Computed values

initially bare Si(111), with adatoms and rest atoms (2×2), after adsorbing 0.7 HCl per nm², reaction HCl(g) → HCl(surface, split or whole), 1.53 nm² cell | rev-vdW-DF2//r2SCAN+rVV10 (remark: r2SCAN+rVV10 missed its lab check on metals; a rebuilt layer, which a real surface needn't reach) | coverage-averaged reaction energy, 0 → this coverage -2.72 eV
GaN, In-vacancy pair (In_{Ga}–V_{Ga}), spin magnetic moments of 2 and 1 μB in charge states -1 and -2, respectively, metastable in charge state -2 | HISS (remark: such values missed their lab check) | vertical emission energy for radiative electron capture at charge state -1 1.03 eV | E_opt (vertical), electron photoionization to the conduction band from charge -2 2.45 eV | vertical photoluminescence energy for hole capture at charge -2 1.61 eV | vertical photoionization energy for hole emission from charge state -1 3.03 eV
WSi2 [I4/mmm], V on Si's site | r²SCAN (remark: not checked against measurements; may not be converged with the cell's size) | solution energy of V relative to bulk V and bulk Si 1.82 eV
pristine C54 TiSi₂(001), surface Si atom (bonded to Si and 4 Ti, and to Hf of the adsorbate; level with the adsorbate-free surface's top heavy atom; one of 2 alike) beside reacted HfCp(NMe2)3 (split into C6H18HfN3 (on Si and Ti) and C5H5 (on Ti)), adsorbed at an areal density of 0.64/nm² | r2SCAN+rVV10 (remark: the thin slab distorts; the surface is metastable, as it has a lower form; other products may be lower) | d_Si-Si 2.53 Å | distance from Si to its nearest bonded Ti neighbour 2.56 Å | longest Si–Ti bond length 3.08 Å | Si–Hf(ads) bond length 2.61 Å
hydroxylated m-HfO₂(1̄11) with 2.3 terminal and 2.3 bridging OH groups per nm², band of the Ru-O stretch of OH bonded to Hf and Ru (mixed with the bend of OH bonded to Hf and Ru; one mode per cell) at the reacting site after the step O-H* + Ru(EtCp)(dmpd) → O-Ru(EtCp)* + Hdmpd (dmpd = 2,4-dimethylpentadienyl), 1.3 nm² per periodic cell | rev-vdW-DF2 (remark: the product may have lower forms) | mean internuclear distance r of the bonds taking part in the stretch 2.095 Å
HF-mediated Ga–Sb bond scission in the GaSb model cluster Ga(OH)₂(H₂O)-SbH₂ in water, extra explicit H2O: 3, etchant: 1 mol/L, path: alternative to lowest found, mechanism: metal binds incoming group first | PBE0-D3(BJ)/SMD//B3LYP-D4 (remark: this method missed its lab check; the metal has fewer neighbors than in many solids, so may react far more easily than its film; the metal may hold too few waters; ωB97M-V's barriers on metals are below measured ones) | Gibbs free energy of activation ΔG‡ at 25 °C for the greatest climb from the reactants or any previously reached minimum 101.6 kJ/mol
W(110) with no preadsorbed species, band of the bend of CH bonded to two C and W (mixed with the bend of CH bonded to two C and three W; C-C stretch of CH bonded to two C and W; the higher in wavenumber of 2 such; one mode per cell) at the reacting site after the step RuCp2 → Ru(C5H5)* + C5H5*, 1.1 nm² per periodic cell | GGA-PBEsol (remark: such values missed their lab check in r2SCAN+rVV10; the product may have lower forms) | harmonic vibrational frequency 971 cm^-1
reaction Co(tmeda)Cl2(g) + 5/3 Al(N(CH3)2)3(g) → CoAl(s) + 2/3 AlCl3(g) + 5 CH3NCH2(g) + 3/2 C2H4(g) + 2 HCN(g) + 9/2 H2(g) + CH4(g), tmeda: tetramethylethylenediamine | optB88-vdW//rev-vdW-DF2 (remark: this method missed its lab check, putting depositions too far uphill) | ΔEel for the reaction 8.96 eV | free energy change of the reaction at 200 °C, 1 bar of each gas -1.40 eV | free energy change of the reaction at 300 °C, 1 bar of each gas -3.19 eV | free energy change of the reaction at 400 °C, 1 bar of each gas -4.98 eV
Ag monomer at an A step (square microfacet) on Al(111) | transition-state theory on r2SCAN+rVV10 (remark: this method missed its lab check on barriers) | terrace hopping rate per path at 25 °C 3.9e+10 s⁻¹
TiSi [Pnma], Zn substituting for Ti (Zn_{Ti}), chemical-potential range limited by precipitation of the pure elements or by vacancies forming spontaneously, without other compounds as competing phases | optB86b-vdW on r2SCAN geometries (remark: not checked against measurements) | solution energy of Zn under Ti-rich conditions, relative to bulk Zn 3.17 eV | solution energy of Zn under Si-rich conditions, relative to bulk Zn 1.63 eV
GaP, S-S pair (S_{P}–S_{P}), charge +1, spin 1/2, about C2v symmetry, nucleus: P with 4 Ga at 2.35 to 2.39 Å, 2.39 Å from the atom with the most spin, mean of 2 alike | r2SCAN on HSE06 geometries (remark: this charge is never the stable one) | Voronoi spin population of the atom 0.065 electrons
F-doped Zn₂SnO₄ (P₄₁₂₂), 3.12% F_O, 1.5×10²¹ cm⁻³, q = 0 dopants repeated periodically, site bonded to 3 Zn and 1 Sn, r2SCAN lattice constants of the undoped host, site point group 1, spin-orbit omitted | LAK on r2SCAN geometries (remark: the same calculation in HSE06 missed its lab check; another form is close in energy, and other methods may prefer it) | EF − EV 3.534 eV | increase in the optical gap ΔEg,opt 1.266 eV | optical m* for n-type carriers 0.473 mₑ | unscreened plasma frequency 2.12 eV
VN [P6̄m2], Pd diffusing by the vacancy mechanism, on the N sublattice, in a pair with one N vacancy | PBEsol on r2SCAN geometries (remark: not checked against measurements; an upper bound; activation energies built on it missed their lab check) | migration energy in the (001) plane 3.28 eV | Em (3D), upper bound 3.92 eV | highest saddle-point energy for solute jumps, relative to the most stable solute–vacancy pair 1.17 eV
Ti₂N [P4₂/mnm], Sc diffusing by the vacancy mechanism, at a Ti lattice site with a paired Ti vacancy, rich limits bounded by the pure elements or by spontaneously forming vacancies, no competing compounds included | r²SCAN (remark: this method missed its lab check; diffusion in real samples may be far faster) | activation energy for diffusion including vacancy formation in the titanium-rich limit 6.19 eV | activation energy for diffusion including vacancy formation in the nitrogen-rich limit 3.98 eV
gas-phase proton-transfer reaction Sn(CH₃)₄ + HI → Sn(CH₃)₃I + CH₄ | PW6B95-D3(BJ)//ωB97X-D3(BJ) | reaction enthalpy ΔHr (298 K) -151.6 kJ/mol
a-Si₂N₂O slab carrying 1.7 NH₂, 3.4 OH and 3.4 NH per nm² of surface, etch step (*O)SiF3 + H2O(g) → *OH + SiF3(OH)(g) (H2O breaking the last Si-O back bond; once the site has reacted with 2 HF; the site also has a dative bond to *NH2), at the Si coordinated before reaction to three F (1.64, 1.64, 1.67 Å), one N (1.74 Å) and one O (1.77 Å), the 1.77 Å bond breaking, 1.18 nm² cell | transition-state theory on RPBE//r2SCAN+rVV10 (remark: r2SCAN+rVV10 missed its lab check on barriers; a higher saddle may lie on the way; its edge-sharing tetrahedra may be unusually reactive; one patch of a glass that a learned potential made; one site of one small amorphous model; other bonds change too; the reference surface relaxed to a lower form; the surface is metastable, as it has a lower form) | log10 reaction rate (s⁻¹ per free site, from gas, 1 Torr, 25 °C) -25.6 | log10 reaction rate (s⁻¹ per free site, from gas, 1 Torr, 250 °C) -13.9 | log10 reaction rate (s⁻¹ per free site, from gas, 1 Torr, 600 °C) -7.6 | log10 of the forward rate constant (s⁻¹) at 25 °C, starting from the adsorbed reactant -19.5 | log10 of the forward rate constant (s⁻¹) at 250 °C, starting from the adsorbed reactant -6.2
β-Si₃N₄ (0001) surface without adsorbates, N atom (bonded to C and Ta) of intact adsorbed Ta(NtBu)(NEt2)3, adsorbed at an areal density of 0.67/nm² | r2SCAN ΔSCF on r2SCAN+rVV10 geometries (remark: its lab check passed, but had no case like this; the surface is metastable, as it has a lower form) | binding energy Eb of the nitrogen 1s level with respect to the vacuum level of the surface without adsorbates (calibrated to one measured line) 403.04 eV | EB(N 1s) − EB(substrate N 1s) 0.40 eV | ΔBE_initial(N 1s) vs. substrate peak 0.89 eV | final-state (screening) contribution to the N 1s binding energy shift from the substrate line -0.49 eV
hydrogen adatom on boron-precovered rhodium (211) (10.3 × 10¹⁴ B atoms/cm²), slab cell with a surface area of 1.07 nm² | rev-vdW-DF2 (remark: this method missed its lab check on clean surfaces) | E_form (ref. H₂(g)) -0.71 eV | adsorption energy difference from the bare surface (positive if weaker) -0.15 eV
gas-phase dissociative electron attachment e⁻ + SbCl2(NHtBu) → SbCl2⁻ + NHtBu | CCSD(T)//ωB97X-D3(BJ) (remark: not checked against measurements; a ground state's spin is unsure) | thermochemical threshold at 0 K 0.87 eV
clean MgO(100) surface, ordered monolayer of the thiol C18H38S (R-SH → RS* + H*, R = octadecyl, H* on a surface anion), 3.25 molecules per square nanometre, with 2 in the computational cell | BEEF-vdW on rev-vdW-DF2 geometries (remark: not checked against measurements; protons moved, so the layer isn't quite the equation's product) | average reaction energy per adsorbate (uncoated surface and gas as reference, negative = favourable) -1.43 eV
Ge₄Se₃S [P1̄], Si substituting for Se (Si_{Se}), ordered compound, not a random alloy, Wyckoff site 2i, 3 × Ge at d_avg = 2.57 Å | r2SCAN+rVV10 with HSE06 band edges (remark: a further charge may be stable; a charge may not be stable) | highest thermodynamically stable charge state 4 e
monoclinic As2Se3 [P21/c], interstitial Ni | HSE (remark: a lower state may be missing; this method missed its lab check on levels) | E_ZPL (hole capture, initial charge 0) 1.37 eV | lattice reorganization energy λ (h⁺ capture, initial q = 0) 0.69 eV | emission maximum assuming radiative hole capture by a center of charge 0 0.69 eV | luminescence band width at 300 K for capture of a hole by the defect with charge 0 0.45 eV
Pd monomer at an A step (square microfacet) on Co(0001) | transition-state theory on r2SCAN+rVV10 with RPBE's prefactor (remark: this method missed its lab check on barriers) | rate constant k(25 °C) per path for descent of the step by hopping 8.2 s⁻¹ | rate constant k(100 °C) per path for descent of the step by hopping 1600 s⁻¹ | rate constant k(250 °C) per path for descent of the step by hopping 620000 s⁻¹ | rate constant k(400 °C) per path for descent of the step by hopping 1.7e+07 s⁻¹
gas-phase oxidative addition Ru(C2H5)Cp(CO) + HBr → RuH(C2H5)CpBr(CO) | ωB97X-D3(BJ) (remark: a species has a lower, rearranged form) | entropy of reaction at 298 K and 1 bar -148.7 J/(mol K) | ZPE contribution to the enthalpy of reaction 15.3 kJ/mol